Relaxed structures from a DFT study of the gas-phase oxidative addition PtCl2(CO)2 + H2S → PtH(SH)Cl2(CO)2

They can include metastable forms and fragments. Learned potentials proposed many of the starting structures.

A free molecule (2 C, 2 Cl, 2 H, 2 O, 1 Pt and 1 S atoms, singlet), relaxed in ωB97X-D3(BJ):
10
pbc="F F F"
Pt -0.25 -0.186 -0.13
C 1.715 0.774 0.058
O 2.643 1.404 0.09
C 0.235 -2.02 0.531
O 0.433 -3.065 0.893
Cl 0.235 -0.83 -2.305
Cl -0.828 0.439 2.028
H -1.695 -0.649 -0.346
S -1.028 1.815 -0.994
H -1.458 2.319 0.174
